Hf2N [P42/mnm], (211) surface | r²SCAN+rVV10 | surface energy σ: 2.71 J/m²
Ga1 Ir1 V6 [Pm-3], neutral vanadium-site vacancy | DFT-r2SCAN | net magnetic moment of the vacancy supercell relative to the pristine supercell: 1.02 μB
Hf2 Mo1 Si2 [P4/mbm] | r²SCAN, harmonic | r2SCAN wavenumber of the lowest Γ-point optical phonon (negative when imaginary): 60 1/cm | r2SCAN frequency of the highest-lying Γ phonon before the LO-TO correction: 465 1/cm | minimum r2SCAN phonon frequency at cell-doubling zone-boundary points (negative if imaginary): 68 1/cm | max. imag. phonon freq. (r2SCAN, listed as negative, 0 if none): 0 1/cm | highest r2SCAN phonon frequency: 465 1/cm | r²SCAN mean phonon frequency: 233 1/cm
Chevrel phase CdMo6Se8, (10-11) face | DFT-r2SCAN (remark: on (10−11), C nearest to Cd, O to Mo) | EFS(CO2 dissociation, adjacent fragments, r²SCAN): 1.24 eV
Ca3 Ga3 N5 [P-1] | DFT-r2SCAN | formation enthalpy: -0.85 eV per atom
Ag2 S1 Sn1 Te3 Zn1 [Cm] | r²SCAN+rVV10 | V/N: 29.1 Å3/atom
ordered Mg0.5Zn0.5Se [Pmn2_1] | DD-RSH-CAM | calculated DD-RSH-CAM band gap: 3.77 eV
La1 O6 Sb1 Ti1 [P312], (0001) face | DFT-r2SCAN (remark: perhaps lowered by a distortion) | surface energy σ: 1.18 J/m²
As32 Be16 Si15 Ti1 [I-4] | HSEsol | formation enthalpy: -0.30 eV per atom
Mg2 P6 Pd21 [Fm-3m] | DFT-r2SCAN | bulk modulus K: 169 GPa
Al1 Ge5 Ni1 Y2 [Amm2] | DFT-r2SCAN | D_calc: 6.02 g/cm3 | energy above the convex hull of competing phases: 53 meV/atom | cohesive energy per atom: 4.55 eV per atom | Fermi-level density of states: 0.37 per eV per atom
Mg4 Mn5 O18 Te3 [C2/c] | r²SCAN+U | calculated minimum direct band gap: 1.69 eV